First-principles data

crystal	space group	case	method	result
Y8Sb3Te4S	R-3m	Mn on the Sb site, substituted fraction x = 1/6	DFT-r2SCAN	DOS near EF (about ±0.4 eV) 0.461 states/eV per atom
CsK2I2Br	Cmmm	-	DFT-r2SCAN	θD from the mean sound velocity 119.7 K